Formula; System; Functional; Remark; Si-Si distance at the transition state (a bond that the reaction breaks, shorter of two) [Å]; Si-Si distance at the transition state (a bond that the reaction breaks, longer of two) [Å]; Lower bound on the transition state's imaginary frequency [cm-1]
Si(100)-(2×1), with one Br on each dimer atom; "etch step (*Si)2SiBr2 → the surface without it + SiBr2(g) (SiBr2 leaving; once the site has reacted with 1 Br2), 1.18 nm² cell"; r²SCAN+rVV10; "includes the strain of a crowded layer; one ligand starts as a bridge to another atom; other bonds change too"; 2.53; 3.67; 18